Simulation summary

formula	symmetry	method	remark	result
Cs₃I₃O₈	#8	HSE	-	calculated smallest direct band-gap energy E_g,dir 3.21 eV
Fe₃As	#194	r²SCAN	-	calculated density 7.97 g/cm^3; energy above the convex hull of competing phases 40 meV atom⁻¹; cohesive energy per atom 4.24 eV/atom; electronic DOS g(E_F) 0.53 per eV per atom
LuKO₂	#166	r²SCAN+rVV10	-	formation energy -3.08 eV/atom
Fe2NiPd2Pt3	Pmm2	r²SCAN	-	formation energy -0.25 eV/atom
Be₂PdTi	#194	r²SCAN	-	incompressibility 146 GPa
AgMnO4	I-42m	HSE	-	calculated smallest direct band-gap energy E_g,dir 1.03 eV
cryolite-type TiNa₃F₆	-	r²SCAN+U	the magnetic order is undecided	max. atomic moment 0.72 μ_B; spontaneous magnetization 0.09 T; energy of the lowest non-ferromagnetic order relative to the ferromagnetic state 0.0 meV per magnetic atom
ThCeN₂	#129	r²SCAN	-	formation energy -1.73 eV/atom
Rb2AgTaS4	Fddd	r²SCAN	-	net magnetic moment μ 0.00 Bohr magnetons per atom
alpha-rubidium azide	-	r²SCAN	-	atomic volume 18.6 Å³ per atom
LiLuO2	I41/amd	r²SCAN	-	modulus of rigidity 66 GPa; elastic modulus 165 GPa
Cd₃SbSe₄I	#186	r²SCAN+D4	-	calculated smallest direct band-gap energy E_g,dir 2.29 eV
Li₄As₂Se₃	#13	r²SCAN	-	calculated E_g 1.85 eV
GaCuCr	#194	r²SCAN	-	modulus of rigidity 73 GPa; elastic modulus 182 GPa
CoLiNa₂O₄	#2	r²SCAN	-	calculated density 3.77 g/cm^3; energy above the convex hull of competing phases 46 meV atom⁻¹; cohesive energy per atom 3.95 eV/atom
SrLi₄P₂	#166	the RPA on the volume (on PBEsol's orbitals)	-	V_0 (RPA) 17.57 Å³ per atom